compound; symmetry; system; theory; remark; result
GaP; F-43m; Ga primary knock-on atom (PKA), bonded to 4 P, 144-atom cell at 0 K, kicked along [-1 0.15 0.55], 46° from pointing at a bonded neighbour, on a line that passes 1.1 Å from the P atom 4.4 Å ahead, one trajectory after a recoil of 27.1 eV; RPBE on r2SCAN geometries; not checked against measurements; maximum potential energy along the trajectory relative to the perfect crystal 17.82 eV
GaN; P6_3mc; N primary knock-on atom (PKA), wurtzite structure, bonded to 4 Ga, 192-atom cell at 0 K, kicked along [0.19 0.81 -1 0.17], 14° from pointing at a bonded neighbour, on a line that passes 0.5 Å from the Ga atom 1.9 Å ahead, one trajectory after a recoil of 20.6 eV; r2SCAN molecular dynamics; -; "potential energy relative to the perfect crystal at 26.71 fs 11.49 eV; potential energy relative to the perfect crystal at 39.01 fs 13.07 eV; potential energy relative to the perfect crystal at 57.66 fs 15.24 eV; potential energy relative to the perfect crystal at 88.88 fs 16.49 eV; potential energy relative to the perfect crystal at 130.99 fs 14.80 eV; potential energy relative to the perfect crystal at 197 fs 11.56 eV"
WS2; -; W primary knock-on atom (PKA), 2H polytype, bonded to 6 S, 150-atom cell at 0 K, at r2SCAN+rVV10's lattice, kicked about 3° off the line of one of its bonds, towards that neighbour, 3° from pointing at a bonded neighbour, 130° from the c axis, on a line that passes 0.1 Å from the S atom 2.4 Å ahead, one trajectory after a recoil of 27.1 eV; DFT-r2SCAN; not checked against measurements; maximum potential energy along the trajectory relative to the perfect crystal 21.53 eV
WSe2; -; Se primary knock-on atom (PKA), 2H polytype, bonded to 3 W, 150-atom cell at 0 K, at r2SCAN+rVV10's lattice, kicked along [0.8 -1 0.2 -0.14], 60° from pointing at a bonded neighbour, on a line that passes 1.5 Å from the Se atom 3.0 Å ahead, one trajectory after a recoil of 15.7 eV; HSE06 on r2SCAN geometries; "not checked against measurements; may be off, as a trajectory didn't conserve energy well"; maximum potential energy along the trajectory relative to the perfect crystal 12.38 eV
ordered In0.5Ga0.5As; -; Ga primary knock-on atom (PKA), CuAu-ordered zinc blende structure, bonded to 4 As, 144-atom cell at 0 K, kicked about 3° off [111], 5° from pointing at a bonded neighbour, on a line that passes 0.2 Å from the As atom 2.5 Å ahead, one trajectory after a recoil of 13.1 eV; RPBE on r2SCAN geometries; not checked against measurements; maximum potential energy along the trajectory relative to the perfect crystal 9.55 eV
Si2N2O; -; recoiling O atom, sinoite structure, axes c < b < a, bonded to 2 Si, 200-atom cell at 0 K, kicked along [-0.15 1 0.99], 64° from pointing at a bonded neighbour, on a line that passes 0.7 Å from the O atom 3.3 Å ahead, one trajectory after a recoil of 15.7 eV; RPBE on r2SCAN geometries; not checked against measurements; maximum potential energy along the trajectory relative to the perfect crystal 12.06 eV
InGaZnO4; -; recoiling O atom, layered, Ga/Zn-ordered structure, axes b < a < c, bonded to 2 Ga and 2 Zn, 182-atom cell at 0 K, kicked along [0.39 -1 -0.17], 62° from pointing at a bonded neighbour, on a line that passes 0.5 Å from the O atom 4.2 Å ahead, one trajectory after a recoil of 14.3 eV; DFT-r2SCAN; "not checked against measurements; may be off, as a trajectory didn't conserve energy well; may depend on the k-points and the cell's size"; maximum potential energy along the trajectory relative to the perfect crystal 11.36 eV
InP; F-43m; recoiling P atom, bonded to 4 In, 144-atom cell at 0 K, kicked about 3° off [111], 68° from pointing at a bonded neighbour, on a line that passes 2.2 Å from the In atom 4.4 Å ahead, one trajectory after a recoil of 9.09 eV; r2SCAN molecular dynamics; -; potential energy relative to the perfect crystal at 437.81 fs 6.86 eV